DFT results

bare (0001) surface of β-Si₃N₄ in a reconstructed form, one impact of a neutral 35 eV Ar atom, perpendicular incidence, impact site 0.1 Å from the centre of the largest hollow among the top atoms, path missing N (1.7 Å below the top) by 0.24 Å and Si (1.9 Å below the top) by 1.54 Å, slab temperature 0 K, at the time of peak projectile force
functional: r2SCAN molecular dynamics
remark: one trajectory, not a mean
net force on the projectile: 28.5 eV/Å
separation between the projectile and its nearest N neighbour: 1.62 Å
depth z of the projectile (z = 0 at the topmost host atom, z > 0 below): 0.39 Å
E_kin of the projectile: 17.76 eV

α-quartz SiO2(0001) with 9.7 geminal silanols per nm², after 9.7 exchanges per nm² of OH for Cl, one impact of a neutral 50 eV Ar atom, incident along the normal, aimed at a point 0.1 Å from the highest Si atom, on a line that passes 1.31 Å from Cl 1.5 Å above the top and 0.10 Å from Si at the top, slab at 0 K, at the moment of the greatest force on the projectile
functional: r2SCAN molecular dynamics
remark: one trajectory, not a mean
net force on the projectile: 39.6 eV/Å
separation between the projectile and its nearest Si neighbour: 1.58 Å
depth z of the projectile (z = 0 at the topmost host atom, z > 0 below): -1.34 Å
E_kin of the projectile: 16.49 eV

Mo(110) without adsorbates, one impact of a neutral 5 eV F atom, perpendicular impact, aimed 0.87 Å laterally from a surface Mo at the very top and 0.84 Å from a deeper Mo 2.1 Å beneath the top, 0 K slab, at the instant of greatest force on the projectile
functional: r2SCAN molecular dynamics
remark: one trajectory, not a mean
net force on the projectile: 34.2 eV/Å
separation between the projectile and its nearest Mo neighbour: 1.46 Å
depth z of the projectile (z = 0 at the topmost host atom, z > 0 below): -1.14 Å
E_kin of the projectile: 2.86 eV

reconstructed variant of F-bearing amorphous Al₂O₃, one impact of a neutral 50 eV Ar atom, normal incidence, aimed 0.1 Å from the highest atom (F), path passing 0.07 Å from F 1.3 Å above the top and 0.98 Å from Al at the top, slab at 0 K, at peak force on the projectile
functional: r2SCAN molecular dynamics
remark: one trajectory, not a mean; a learned potential made the glass
net force on the projectile: 48.0 eV/Å
separation between the projectile and its nearest F neighbour: 1.30 Å
depth z of the projectile (z = 0 at the topmost host atom, z > 0 below): -2.32 Å
E_kin of the projectile: 20.84 eV